First-principles data

formula, symmetry, method, result
BaCaRe2N4, P4/mmm, DFT-r2SCAN, shear modulus 95.2 GPa; Young's modulus (Y) 234 GPa
TlSe-type In₀.₅Ga₀.₅Se, -, r2SCAN+rVV10, calculated bandgap energy 0.00 eV